| compound | system | theory | remark | ¹⁷O quadrupolar coupling constant C_Q [MHz] |
|---|---|---|---|---|
| amorphous InGaZnO4 (cooled at 270 K/ps) | O atom (bonded to 2 In, 1 Ga and 1 Zn; 3.52 Å from the defect) at an O vacancy (charge 0; the missing O was bonded to 2 In, 1 Ga and 1 Zn; nearest metals Zn at 1.8 Å, In at 1.9 Å, In at 2.7 Å, Ga at 3.3 Å and Ga at 3.5 Å) | HSE06 on r2SCAN geometries | such values missed their lab check; a learned potential made the glass; includes a lasting rearrangement of the glass | -3.56 |